Calculated properties

## monoclinic FNaO₄SZn [C2/c], neutral O monovacancy (site 2 of 2), 32-atom cell
DFT-HSE06 results
calculated widest gap in the density of states around EF: 5.587 eV
calculated gap between the highest occupied and lowest unoccupied levels: 5.587 eV